Calculated properties

Si: silicon with 3 Au added and 1 Si removed, in charge state −1, structure e5d485
functional: PBEsol
energy from the start: -0.17 eV

4H-SiC cell with 1 extra Al, 3 extra C and 3 missing Si (structure no. 972022)
functional: PBEsol
energy from the start: -11.45 eV